Ge-alloyed anatase TiO2 with 1 Ge on the Ti sublattice per 8 formula units, stress-free, space group P-42m, the ideal anatase cell's axes a ≤ b, single domain at 0 K and fixed strain by r2SCAN+rVV10 with PBEsol's Born charges and ε∞ (remark: this method missed its lab check) → directionally averaged static relative permittivity εr 36.8, total (electronic + ionic) dielectric constant along a 43.1, b-axis static dielectric constant 43.1, static dielectric constant along c 24.1
N2H4* → 2 NH2* on NH-precovered Mo(110) (7.1 NH/nm²), surface cell area 1.12 nm² by RPBE//rev-vdW-DF2 (remark: the layer has a lower arrangement that the search missed; the search may have missed a lower arrangement of the layer) → energy barrier for the surface reaction from the adsorbed initial state 0.28 eV, reverse activation barrier from the separately adsorbed products 3.02 eV, ETS(covered) − ETS(clean), both relative to the gas phase 0.77 eV
isolated Ru adatom on Ru(0001) with 0.25 ML of Co substituted into the surface layer by RPBE (remark: the same calculation in r2SCAN+rVV10 missed its lab check on metal adatoms; the added element's arrangement is assumed) → energy change on adsorbing an isolated atom on the surface (negative if bound) -4.903 eV
amorphous SiO2 with 4.1 OH/nm², reaction [C4H7O2]* + HfCl4 → Cl* + [C4H7O2]HfCl3 at a full inhibitor layer of butanoic acid (bound by nPrCOOH + OH* → C4H7O2* + H2O; 3.4 per nm²), 1.45 nm² supercell by r2SCAN+rVV10 (remark: an unconfirmed saddle; one patch of a glass that a learned potential made; the slab has a lower form) → Bader atomic charge of the Si atom taking part in the reaction, at the transition state 3.28 e, Bader atomic charge of the O atom taking part in the reaction, at the transition state -1.31 e, Bader atomic charge of the Hf atom taking part in the reaction, at the transition state 2.57 e, Bader atomic charge of the Cl atom taking part in the reaction, at the transition state -0.76 e
[Ru(H2O)6]³⁺(aq) + C2H3N3(aq) ⇌ [Ru(C2H3N3)(H2O)5]³⁺(aq) + H2O, ligand, in any protonation state: 1,2,4-triazole by ωB97M-V/SMD//B3LYP-D4 with no outer waters (remark: this method missed its lab check; the method's mean absolute error on like measurements is 8.1 log units) → log10 of the complex formation constant at 25 °C 8.9, standard reaction free energy ΔG° at 25 °C -50.7 kJ mol⁻¹
anatase TiO2(001) with a terminal hydroxyl coverage of 4.7 OH/nm², reaction O-H* + Ti(OiPr)4 → O-Ti(OiPr)3* + iPrOH (first ligand exchange), 1.28 nm² surface cell by r2SCAN+rVV10 → ΔE_ZPE of the intrinsic activation barrier (adsorbed state → TS) -0.08 eV, ZPE contribution to the saddle-point energy relative to the separated reactants -0.08 eV, zero-point correction to E_ads before reaction 0.00 eV, ZPE contribution to the overall reaction energy, with reactants and products both at infinite separation -0.01 eV
the reaction 3 MoF6(g) + 7 SiH3CH3(g) → Mo3Si(s) + 6 SiF3CH3(g) + 10 H2(g) + CH4(g) by optB88-vdW//rev-vdW-DF2 (remark: this method missed its lab check, putting depositions too far uphill) → ΔE_elec of reaction -21.40 eV, ΔG_rxn (200 °C, each gas at 1 bar) -25.09 eV, ΔG_rxn (300 °C, each gas at 1 bar) -25.81 eV, ΔG_rxn (400 °C, each gas at 1 bar) -26.54 eV
CF3OCH3 → CF3OCH2 + H (gas phase), parent molecule: methyl trifluoromethyl ether by B2GP-PLYP-D3(BJ)//ωB97X-D3(BJ) (remark: not checked against measurements) → bond dissociation energy at 0 K 4.19 eV
Co(PF3)2/CoSi2(110) with mixed Co/Si termination by optB88-vdW//rev-vdW-DF2 (remark: the same calculation in rev-vdW-DF2 missed its lab check) → formation energy referenced to solid Co and gas-phase HF, PH3 and H2 -5.39 eV
Rh(EtCp)(cod) adsorbed on Rh(211), cod: 1,5-cyclooctadiene by rev-vdW-DF2 (remark: this method missed its lab check; some starts fell apart, so it may be short-lived) → energy of adsorption (negative = exothermic) -3.24 eV, reaction energy of formation from solid rhodium, gaseous CH4 and gaseous H2 11.76 eV
O vacancy near the HfO2/SiO2/Si0.75Ge0.25(001) interface (Si0.75Ge0.25 strained to Si), 0.3 Å into the Si0.75Ge0.25 from interface 1, the upper (001) face of Si0.75Ge0.25 against SiO2, total charge 0, reaction: among the atoms of Si-Si + HCl, a step that breaks Si-Si and O-H and forms Si-H and Si-H by RPBE (remark: one path at one site in one model; not checked against measurements) → initial-state energy on the reaction path, measured from the bare neutral site and isolated HCl -0.26 eV
(100) slab in vacuum with 8 cation layers cleaved from bulk rock-salt MgO (space group Fm-3m), 2 by 2 cell, each surface having taken up 5 H2O for every 35 Å² by r2SCAN+rVV10 (remark: not checked against measurements; some molecules are loosely bound and turn easily; sensitive to the arrangement of H; the k-mesh can miss a band edge) → EA (bulk band edge, mean of both faces) -1.17 eV
non-crystalline Ga2O3, O atom (bonded to 3 Ga; 2.89 Å from the defect) at an O vacancy holding one H (charge +1; as H on metal; the missing O was bonded to 3 Ga; nearest metals Ga at 1.7 Å, Ga at 2.5 Å, Ga at 2.6 Å, Ga at 3.6 Å and Ga at 3.6 Å) by HSE06 on r2SCAN geometries (remark: such values missed their lab check; a learned potential made the glass; includes a lasting rearrangement of the glass) → NQCC C_Q for ¹⁷O 6.37 MHz
wurtzite aluminum nitride, complex formed by a vacancy on the Al sublattice and B substituting for Al, charge -2, spin 1/2, about C1 symmetry, nucleus: N with 1 B at 1.68 Å and 3 Al at 1.92 to 1.94 Å, 2.5 Å from the atom with the most spin by r2SCAN on HSE06 geometries → e²Qq/h (¹⁴N) 1.52 MHz, integrated spin magnetization in the atom's Voronoi volume 0.079 electrons
the gas-phase dissociative electron attachment e⁻ + Ru(CO)3(N2) → Ru(CO)2(N2)⁻ + CO by ωB97M-V//ωB97X-D3(BJ) (remark: not checked against measurements) → minimum energy thermochemically required for the reaction at 0 K 0.29 eV
4H-SiC(0001) slab with one OH adsorbed on each top-layer Si atom, etch step (*C)3Si(OH) + HBr(g) → (*C)3SiBr + H2O(g) (HBr replacing OH), 0.98 nm² surface cell by r2SCAN+rVV10 (remark: on the hexagonally stacked one of this polytype's two terraces) → change in supercell dipole along the outward surface normal, from the pre-reaction surface to the post-reaction surface free of gaseous products -0.10 e Å